First-principles data

At the optB86b-vdW on r²SCAN geometries level, Si in solid solution in ScAl (space group Pm-3m, no. 221) (rich limits set by the pure elements or spontaneous vacancies, ignoring other compounds) (remark: the same calculation in r2SCAN missed its lab check; may not be converged with the cell's size; this route is in doubt) shows an equilibrium activation energy Q for diffusion via Sc vacancies in the Sc-rich limit, measured from its lowest-energy site of 4.32 eV and a Q (V_Sc mechanism, equilibrium, Al-rich, from the most stable site) of 1.46 eV.